Q: What does PBEsol give for the (10-10) surface of PtNi2Al3 (P-3m1) (7.2 Å film)?
A: The work function φ is 4.60 eV.

Q: What does TM give for a neutral Al-on-Ni antisite in NiAl5 (I4/mcm) (48-atom cell)?
A: The density of states within about 0.4 eV of the Fermi energy is 0.299 states/eV per atom.

Q: What does AM05 give for a neutral P-site vacancy (site 4 of 6) in InAl₂P₃ (P3m1) (periodic cell with 48 atoms) (remark: doubtful: the moment doesn't fit the electron count, so bands are partly filled on this k-mesh)?
A: The net magnetic moment of the simulation cell (spin only) is 0.556 μB and the maximum site-projected spin moment is 0.059 μB.

Q: What does HSE06 give for Au substituting for Cu in Hf4RhCu (P4/mmm) (1 in 4)?
A: The density of states within about 0.4 eV of the Fermi energy is 0.473 states/eV per atom.

Task: estimate the HSE06 result for the (001) face of Nb₄GeSe₈ (F4̄3m) (d_slab = 10.4 Å).
Answer: theoretical smallest direct gap 0.746 eV

Task: estimate the HSE06 result for the (001) face of SrOsO₃ (C2/m) (d_slab = 12.3 Å).
Answer: ionization potential (IP) 4.94 eV

Q: What does HSE06 give for the (110) face of NiSnSb (Pmn2₁) (d_slab = 8.7 Å) (remark: doubtful: it includes the strain energy of another functional's geometry)?
A: The γ_surf is 0.75 J m-2.

Q: What does PBEsol give for the (101) face of Au₂SiTe₄ (I4̄2m) (d_slab = 10.4 Å)?
A: The density of states within about 0.2 eV of the Fermi energy is 0.628 states/eV per atom.